Crystal  Space group  System  Theory  Remark  Result  lab value
YAlS₃  No. 62  (121) facet  r²SCAN+rVV10  -  valence band maximum below the vacuum level 6.2 eV  -
ZnAs2  P21/c  (100) surface  DFT-r2SCAN  -  valence band maximum below the vacuum level 4.5 eV  -
cubic Mg₂Sn  -  -  TASK  -  computed energy gap 0.8 eV  band gap = 0.33 eV (0 K, indirect)
BaGe2Te5  P1  -  G0W0 with spin-orbit coupling  -  computed energy gap 0.9 eV  -
RhCdBi  No. 216  -  r²SCAN+rVV10  -  net magnetic moment μ 0.0 μB/atom  -
Sb3AsO6  P-1  (010) surface  r²SCAN+rVV10  -  γ_surf 0.2 J/m²  -
ordered Tl₂SiTe₂.₅Se₀.₅  No. 4  -  r²SCAN+rVV10  -  volume per atom 32 Å³ per atom  -
CuMnPt₂O₇  No. 2  -  r²SCAN+U  the magnetic order is undecided  net magnetic moment μ 0.2 μB/atom  -